Calculated properties

When Mn substituting for Al at the (112)[1-10] symmetric tilt grain boundary in θ-CuAl2 (1.21 solute atoms per nm²) is calculated with r²SCAN (remark: not checked against measurements; may include another fault beside the boundary; a lower structure may exist), the segregation energy at the most favorable site relative to the corresponding bulk CuAl2 site, negative if segregating is -0.46 eV.
We ran HSE06 on Mg,Ta-codoped polar orthorhombic ZrO2 (Pca2₁) with 3.12% Mg and 6.25% Ta on the cation sites (stress-free, one Zr29Ta2MgO64 SQS, monodomain, 1 = long axis, 3 = polarization direction with fluorite as the nonpolar reference) (remark: not checked against measurements) and found that its piezo coefficient d33 is -1.7 pm/V, its piezo coefficient d31 is -5.5 pm/V, its piezo coefficient d32 is -2.3 pm/V, its piezo coefficient d15 is -4.7 pm/V, its piezo coefficient d24 is 7.3 pm/V and its effective piezoelectric coefficient d33,f of a clamped film along c is -3.74 pm/V.
When the complex of two aluminum atoms replacing two molybdenum atoms in Mo (Im-3m) (108-site supercell, 2.76 Å apart, on lattice sites 2.73 Å apart, sharing no host neighbours) is calculated with RPBE on rescaled r2SCAN geometries (remark: the same calculation in r2SCAN missed its lab check on indium's pairs in Cu and Ag), the binding energy (positive for attraction) is -0.325 eV.
When the reaction O-H* + SiH4 → O-SiH3* + H2 (first ligand exchange) on hydroxylated α-cristobalite SiO2(101) with 4.9 single silanols per nm² (surface cell area 1.63 nm²) is calculated with transition-state theory on ωB97M-V//r2SCAN+rVV10 (remark: r2SCAN+rVV10 missed its lab check on barriers), the common logarithm of the rate constant in s⁻¹ for the adsorbed reactant to cross the barrier at 300 °C is -3.7 and the common logarithm of the rate constant in s⁻¹ for the adsorbed reactant to cross the barrier at 400 °C is -1.5.